{"formula": "MgAl2S4 on HfSeS", "xc": "r²SCAN+rVV10", "interfacial binding energy (E_b) [meV Å⁻²]": 12.9, "separation between the two sheets [Å]": 3.44, "interlayer dipole step [eV]": -0.0703}
{"formula": "WSe2/Sb2Te3 vdW heterojunction", "xc": "r²SCAN+rVV10 with HSE06 band edges", "remark": "this method failed a lab check: barrier for holes", "ΔE_v (bottom layer relative to the top layer) [eV]": 0.0903}